A random solid solution of B₀.₀₆₇In₀.₉₃₃As (F4̄3m) was studied in r2SCAN+rVV10, where its formation energy equals -0.30 eV/atom.
InGeTe3 (R-3) was studied in r2SCAN+rVV10, where its formation energy equals -0.27 eV/atom.
NiS₆F₂ (C2/m) was studied in r2SCAN+rVV10, where its formation energy equals -0.55 eV/atom.
Within DFT-r2SCAN, a random solid solution of Co₀.₂₅Al₃.₇₅C₃ (R3̄m) is found to have a formation energy of -0.13 eV/atom.
K₃Dy₂YTe₆ (C2/m) was studied in r2SCAN+rVV10, where its formation energy equals -1.66 eV/atom.
Within DFT-r2SCAN, VH₂ (I4/mmm) is found to have a formation energy of -0.28 eV/atom.
Within DFT-r2SCAN, Zr3Al2O (P4132) is found to have a formation energy of -1.32 eV/atom.
Within r2SCAN+rVV10, LaMgGeBr (R-3m) is found to have a formation energy of -1.26 eV/atom.
Within DFT-r2SCAN, monoclinic Cu₂SiS₃ (Cc) is found to have a formation energy of -0.55 eV/atom.
Within DFT-r2SCAN, a random solid solution of Ta₂.₅Mo₂.₅Si₃ (I4/mcm) is found to have a formation energy of -0.52 eV/atom.
A random solid solution of Rh₀.₇₄₆Al₀.₂₅₄ (Fm3̄m) was studied in DFT-r2SCAN, where its formation energy equals -0.45 eV/atom.
rock-salt HfN (Fm3̄m) was studied in DFT-r2SCAN, where its formation energy equals -1.88 eV/atom. In experiments on it, the formation enthalpy is -88.2 kcal/mol, or -1.91 eV/atom (B1, 298 K).
Within DFT-r2SCAN, a random alloy of ScNb0.35Ta0.65O4 (P2/c) is found to have a formation energy of -3.44 eV/atom.
A random solid solution of Ti₃Al₀.₂₅In₀.₇₅C (Pm3̄m) was studied in DFT-r2SCAN, where its formation energy equals -0.65 eV/atom.
Within r2SCAN+U, CaCu₃Co₄O₁₂ (Im3̄) is found to have a formation energy of -1.21 eV/atom.
A random solid solution of Cr₀.₂₅Ca₀.₇₅O (Fm3̄m) was studied in DFT-r2SCAN, where its formation energy equals -2.80 eV/atom.
Within DFT-r2SCAN, a random solid solution of Ga₀.₈₈₃Al₀.₁₁₇N (P6₃mc) is found to have a formation energy of -0.77 eV/atom.
Within DFT-r2SCAN, a random solid solution of Ba₂Ta₁₁Nb₄O₃₂ (R3̄) is found to have a formation energy of -2.98 eV/atom.
TiAsS4 (P2/m) was studied in r2SCAN+rVV10, where its formation energy equals -0.74 eV/atom.
A random alloy of ScAg3Au (I4/m) was studied in DFT-r2SCAN, where its formation energy equals -0.32 eV/atom.
Within r2SCAN+rVV10, a random solid solution of AgAlS₁.₂₅Te₀.₇₅ (I4̄2d) is found to have a formation energy of -0.67 eV/atom.
A random solid solution of CoSnTa (I4/mcm) was studied in DFT-r2SCAN, where its formation energy equals 0.03 eV/atom.
SrY₂S₄ (Pnma) was studied in DFT-r2SCAN, where its formation energy equals -2.46 eV/atom.
Within r2SCAN+U, a random solid solution of Fe₀.₂₅Ni₀.₇₅MoO₄ (P2/c) is found to have a formation energy of -1.77 eV/atom.
A random solid solution of Fe₀.₂₅Bi₁.₇₅S₃ (P1) was studied in r2SCAN+rVV10 (remark: The cell didn't keep the structure that is given, since its atoms moved up to 1.2 Å from their sites, so its values are those of a distorted form), where its formation energy equals -0.41 eV/atom.
Within r2SCAN+rVV10, IrCl₆F₂ (P2₁/c) is found to have a formation energy of -0.69 eV/atom.
Within DFT-r2SCAN, a random alloy of Cu2Cd0.333Zn0.667GeSe4 (I-42m) is found to have a formation energy of -0.43 eV/atom.
RhIrBr6 (C2) was studied in r2SCAN+rVV10, where its formation energy equals -0.47 eV/atom.
Within r2SCAN+rVV10, a random solid solution of ZrS₀.₇₅Se₂.₂₅ (P2₁/m) is found to have a formation energy of -1.28 eV/atom.
A random solid solution of GaAs₀.₇₅₆Sb₀.₂₄₄ (F4̄3m) was studied in r2SCAN+rVV10, where its formation energy equals -0.36 eV/atom.
Within r2SCAN+rVV10, a random solid solution of Ru₀.₂₆₇Hg₀.₇₃₃S (F4̄3m) (remark: The cell didn't keep the structure that is given, since its atoms moved up to 1.1 Å from their sites, so its values are those of a distorted form) is found to have a formation energy of -0.11 eV/atom.
LaCuTeS (P2₁/c) was studied in DFT-r2SCAN, where its formation energy equals -1.50 eV/atom.